- silanol-terminated SiO2 (α-cristobalite, (101) face) with 4.9 single ≡Si–OH sites per nm², surface O atom (bonded to H and Si, and to Ga of the adsorbate; donating an H bond to O; 0.1 Å below the adsorbate-free surface's top heavy atom) beside intact adsorbed GaCl3, coverage 0.61 per nm²: HSE06 ΔSCF on r2SCAN+rVV10 geometries (remark: its lab check passed, but had no case like this) core-level O 1s binding energy (from the vacuum level of the adsorbate-free surface, calibrated to one measured line) 539.66 eV, core-level O 1s binding-energy shift (relative to the substrate's own line) 1.71 eV